DFT results

Hg2Cd2SeTe3 [Amm2], neutral tellurium-on-cadmium antisite (Te(Cd)) (next to 2 Se and 2 Te), 32-atom simulation cell by r²SCAN -> net spin moment of the cell 2 μB, largest spin moment on one atom 0.710 μB